Calculated properties

According to r²SCAN with HSE06 band edges, a substitutional S impurity at the N site in N8 O6 P6 Sr3 (P-3, #147) (6g, (x, y, z) = (0.03, 0.33, 0.39), μi fixed by the compound's decomposition phases) (remark: further charges may be stable) has a formation energy in the +1 charge state with the Fermi level at the valence band maximum of 0.39 eV, a formation energy in the 0 charge state with the Fermi level at the valence band maximum of 4.14 eV, a formation energy in the -1 charge state with the Fermi level at the valence band maximum of 7.75 eV, a formation energy in the -2 charge state with the Fermi level at the valence band maximum of 11.76 eV and a formation energy in the -3 charge state with the Fermi level at the valence band maximum of 16.82 eV.
According to r²SCAN, a (001) slab of Hf1 Mn1 Ti2 (Immm, #71) (Ti termination above HfMn) has a work function Φ of 2.83 eV.
At the r²SCAN level, a (100) slab of Hg2 Pt1 (P4/mmm, #123) (PtHg termination above Hg) shows a work function Φ of 4.69 eV.
At the r²SCAN level, the (001) surface of CaIrSi3 (I4mm) (ending in half a plane of Ca over Ir) shows a work function Φ of 2.55 eV.
According to r²SCAN with HSE06 band edges, an O vacancy in Mo1 O12 Se3 Y2 (P-1, #2) (2i position, fractional coordinates 0.04, 0.19, 0.39) (remark: further charges may be stable) has a N_unpaired (q = +2) of 0.00, a N_unpaired (q = +1) of 1 and a N_unpaired (q = 0) of 0.00.
At the r²SCAN+rVV10 level, CeOI2 (R3m) shows an energy cost of exfoliation per unit area (ΔE_exf) of 17.1 meV Å⁻², an E_exf per atom of 57 meV per atom and a monolayer ionization potential of 5.91 eV.
At the r²SCAN+rVV10 level, Sr3Al2As4 (C2/c) shows a shortest Al–As bond length of 2.46 Å and a shortest Sr–As bond length of 3.06 Å.
At the r²SCAN with HSE06 band edges level, the O self-interstitial in Ca2 H1 Na1 O9 Si3 (P-1, #2) shows a 0–0 transition energy for hole capture starting from charge state -1 of 3.63 eV and a relaxation energy E_rel (hole capture, initial charge -1) of 2.84 eV.
At the r²SCAN with HSE06 band edges level, a substitutional S impurity at the O site in cassiterite (SnO2) (in the growth limit that most favours this defect) shows a formation energy in the +1 charge state with the Fermi level at the valence band maximum of 1.32 eV and a formation energy in the 0 charge state with the Fermi level at the valence band maximum of 2.45 eV.
According to r²SCAN, a (100) slab of O7 Sn2 Sr3 (I4/mmm, #139) (O7 Sn2 Sr3 termination above O7 Sn2 Sr3) has an energy of occupied surface states above the valence band maximum of 0.34 eV, a depth of empty surface states below the conduction band minimum of 0.79 eV and a direction-averaged surface stress (tensile positive) of 1.5 N/m.
According to r²SCAN with HSE06 band edges, the N self-interstitial in Mg3 N2 (Ia-3, #206) has a luminescence band width at 300 K for capture of a hole by the defect with charge 0 of 0.63 eV.
According to r²SCAN, a (001) slab of B2 Fe4 Mn1 P1 (I4/mcm, #140) (P termination above 2 Fe) has a work function Φ of 5.08 eV.
According to r²SCAN, a (311) slab of O5 Ta2 (C2/m, #12) (half a plane of O termination above Ta, half a plane of O and O) has a specific surface energy of 0.82 J/m^2.
At the r²SCAN level, dilute-limit Al incorporation in tetragonal WSi2 (remark: it replaces Si) shows an enthalpy of dissolution per solute atom at saturation of -0.22 eV and a ΔV of 2.0 Å³ per solute atom.
According to HSE, the (101) surface of Ba2TeF2 (I4/mmm) (ending in Ba over F, from the bulk band edges) has an E_vac − E_CBM of -0.37 eV.
At the r²SCAN+rVV10 level, the random-alloy phase of MgTe1−xSex (x = 0.511) (F-43m, #216) shows a mean atomic volume of 29.4 A^3/atom.